Computed values

According to r2SCAN+rVV10, wurtzite-type AlN with beryllium substituted on 8.33% and silicon on 8.33% of the cation sites (cell and ions relaxed to zero stress, one Al40Be4Si4N48 SQS cell, single ferroelectric domain) (remark: not checked against measurements) has an elastic stiffness C11 of 412 GPa, an elastic stiffness C12 of 138 GPa, an elastic stiffness C13 of 107 GPa, an elastic stiffness C33 of 378 GPa and an elastic stiffness C44 of 124 GPa.

At the RPBE//r2SCAN+rVV10 level, the etch step (*Si)3SiH + H(g) → (*Si)2SiH2 + *Si• (H• breaking the Si-Si back bond) on Si(111) with one H on each top Si atom (cell area 1.15 nm²) (remark: not checked against measurements) shows a ΔE from the separated reactants to the product of -0.67 eV.